First-principles data

Task: estimate the MACE-MPA-0 (machine-learned potential) result for BGaP2 [R3m] (biaxially strained by +0.5% in the (10-10) plane).
Answer: mean atomic volume 16 A^3/atom

Q: What does PBEsol give for P2SrTl2 [P63/mmc]?
A: The mean atomic volume is 27 A^3/atom.